DFT results

Task: estimate the r²SCAN result for the H_i-N_i defect pair in Rh (Fm-3m) (108-site supercell) (remark: not checked against measurements).
Answer: E_bind for the most energetically favourable geometry found (positive if bound) -0.016 eV

Q: What does rev-vdW-DF2 on r2SCAN+rVV10 geometries give for one Si atom on free-standing graphene with a four-atom hole (one C and its three neighbours) (remark: barely checked against measurements)?
A: The adsorption energy E_ads at the most favourable site (referenced to the free atom, positive means bound) is 3.95 eV and the energy relative to an adatom on the pristine sheet, at its deepest site is -3.27 eV.

Task: estimate the RPBE on rescaled r2SCAN geometries result for the Ru-S pair (Ru on Mo's site and S on Mo's site) in Mo (Im-3m) (108-site supercell, 4.65 Å apart, on lattice sites 4.46 Å apart, sharing 1 host neighbour) (remark: the same calculation in r2SCAN missed its lab check on indium's pairs in Cu and Ag).
Answer: binding energy Eb (positive values indicate an attractive interaction) 0.026 eV

Q: What does PBEsol on rescaled r2SCAN geometries give for the pair of substitutional As on the Si site and off-centre substitutional C on the Ni site in nickel silicide (NiSi) (Pnma) (MnP type structure, 96-site supercell, 4.22 Å apart, on lattice sites 3.48 Å apart, sharing no host neighbours, C beside 4 Si and 1 Ni) (remark: not checked against measurements; may include binding to the vacancy beside C; the interaction reaches far, so further shells and periodic images may matter)?
A: The binding energy Eb (positive values indicate an attractive interaction) is -0.064 eV.

Task: estimate the r²SCAN result for the complex of two manganese atoms replacing two ruthenium atoms in Ru (P6_3/mmc) (96-site supercell) (remark: this method missed its lab check on indium's pairs in Cu and Ag; the functionals find different magnetic states; this functional magnetizes the host in some of these cells, perhaps spuriously).
Answer: E_bind for the most energetically favourable geometry found (positive if bound) 0.097 eV

Q: What does r2SCAN+rVV10 give for single Mg atom on free-standing monolayer 1H-MoSe2 with a V_MoSe3 vacancy complex (one Mo and three neighbouring Se, cut from the upper face) (remark: this method missed its lab check)?
A: The E_ads at the most favorable site, referenced to the isolated atom, positive for binding is 2.77 eV, the relative energy of the permeation transition state (reference: isolated atom) is -2.46 eV, the energy at the most stable site relative to bulk Mg is -0.96 eV, the transition-state energy for passing through the sheet, relative to bulk Mg is -0.65 eV, the energy at the most stable site relative to an adatom on the pristine sheet is -2.34 eV and the ETS for penetration vs. adatom on the pristine sheet is -2.04 eV.

Task: estimate the PBEsol on rescaled r2SCAN geometries result for the substitutional Co-Mn pair (both on Cu sites) in Cu (Fm-3m) (108-site supercell) (remark: the same calculation in r2SCAN missed its lab check on indium's pairs in Cu and Ag).
Answer: E_bind for the most energetically favourable geometry found (positive if bound) 0.189 eV